Computed values

Compound & Symmetry & System & Functional & Remark & Surface formation energy [J/m^2] \\
\hline
nickel titanium oxide (11-23) surface & R3c, No. 161 & - & r2SCAN+U & - & 1.66 \\
TlCuMg17Cd5S24 & P1 & (101) surface & r2SCAN & - & 0.61 \\
WMoO6 & P21/c & (010) surface & r2SCAN & - & 0.41 \\
cation-ordered orthorhombic zinc titanium nitride (210) surface & - & - & r2SCAN+rVV10 & - & 2.03 \\
Ba$_{3}$Bi$_{4}$O$_{12}$ (310) surface & Im-3m, No. 229 & - & r2SCAN & - & 0.80 \\
HfSn$_{4}$O$_{10}$ (100) surface & Pmma, No. 51 & - & r2SCAN & - & 1.28 \\
Hf$_{5}$Pb$_{2}$H$_{4}$ (001) surface & I4/mmm, No. 139 & - & r2SCAN & - & 0.12 \\
Sc2ZrTaReOs3 & Pmm2 & (112) surface & r2SCAN & - & 2.63 \\
CsKNa$_{2}$Li$_{12}$Si$_{4}$O$_{16}$ (101) surface & I4/m, No. 87 & - & r2SCAN & may be polar & 0.83 \\
Mg$_{2}$InN (0001) surface & P6$_{3}$/mmc, No. 194 & - & r2SCAN+rVV10 & - & 0.83 \\
Cr2VBO6 & P-1 & (001) surface & r2SCAN & - & 1.73 \\
Zn$_{26}$PtO$_{27}$ (001) surface & I4/mmm, No. 139 & - & r2SCAN & - & 0.70 \\